DFT results

Calculations on Ti3GaN (Pm-3m, #221) with r2SCAN yield a reflectance at 450 nm of 56 %, a reflectance at 550 nm of 51 %, a reflectance at 633 nm of 49 % and a reflectance at 650 nm of 47 %.
With r2SCAN, we obtain for Ta3RuB7 (Cmcm) a reflectance at 450 nm of 56 %, a reflectance at 550 nm of 63 %, a reflectance at 633 nm of 64 % and a reflectance at 650 nm of 64 %.